First-principles data

Q: What does HSE12s give for Y4AuAsSe2 (P2/m)?
A: The density of states within about 0.4 eV of the Fermi energy is 0.472 states/eV per atom.

Task: estimate the r2SCAN-L result for ordered TiTa0.25Nb0.75C2 (C2/m).
Answer: density of states within about 0.4 eV of the Fermi energy 0.316 states/eV per atom

Task: estimate the optB86b-vdW result for the neutral boron interstitial in Ca3Ir4Ge4 (I-43m) (cell size N_atoms = 33).
Answer: density of states within about 0.4 eV of the Fermi energy 0.340 states/eV per atom

Q: What does r2SCAN give for Pb substituting for Nb (6-fold site) in Nb3Si2 (P4/mbm) (1 in 18)?
A: The density of states within about 0.4 eV of the Fermi energy is 0.517 states/eV per atom.

Task: estimate the r2SCAN+SOC result for a neutral Ru vacancy in Ru2GeSn (P4/mmm) (32-atom cell).
Answer: density of states within about 0.4 eV of the Fermi energy 0.321 states/eV per atom

Task: estimate the HSE12s result for a neutral vacant zirconium site in Zr2Ta2WC5 (C2/m) (cell size N_atoms = 30).
Answer: density of states within about 0.4 eV of the Fermi energy 0.214 states/eV per atom

Task: estimate the r2SCAN result for V16ON (Cmmm).
Answer: density of states within about 0.4 eV of the Fermi energy 0.940 states/eV per atom, VRH shear modulus G 67.11 GPa, Young's modulus E in the Hill approximation 182.2 GPa, E_mix (ref. V8O and V8N, both P42/mnm) 0.088 meV/atom, Poisson's ratio (Voigt–Reuss–Hill average) 0.358 and polycrystalline longitudinal elastic wave velocity v_l 6.936 km s⁻¹

Q: What does HSE06 give for TiIrGa5 (P4/mmm)?
A: The density of states within about 0.4 eV of the Fermi energy is 0.336 states/eV per atom.

Task: estimate the r2SCAN+SOC result for Ba2NiSi3 (P-62m).
Answer: density of states within about 0.4 eV of the Fermi energy 0.343 states/eV per atom

Q: What does BLYP give for a neutral vacant selenium site (6-fold site) in a sheet of In3Se4 (cell size N_atoms = 28)?
A: The density of states within about 0.4 eV of the Fermi energy is 0.181 states/eV per atom.

Q: What does r2SCAN+SOC give for a boron dopant on a carbon site in Ta3ZnC2 (P6_3/mmc) (1 out of 16)?
A: The density of states within about 0.4 eV of the Fermi energy is 0.355 states/eV per atom.

Task: estimate the r2SCAN result for a zinc dopant on a gallium site in ScAuGa (P-62m) (16.7% Zn doping) (remark: doubtful).
Answer: density of states within about 0.4 eV of the Fermi energy 0.324 states/eV per atom

Task: estimate the TM result for a neutral Te-on-P antisite in La2PTe (R3m) (28-atom cell).
Answer: density of states within about 0.4 eV of the Fermi energy 0.500 states/eV per atom

Task: estimate the HSE06 result for O substituting for C (site 2 of 2) in Zr5C4N (C2/m) (1 in 12).
Answer: density of states within about 0.4 eV of the Fermi energy 0.173 states/eV per atom

Task: estimate the PBEsol result for a cadmium dopant on an indium site in LaScIn (P4/nmm) (1 out of 8).
Answer: density of states within about 0.4 eV of the Fermi energy 1.317 states/eV per atom

Task: estimate the SOGGA result for YZn12 (C2/m).
Answer: density of states within about 0.4 eV of the Fermi energy 0.219 states/eV per atom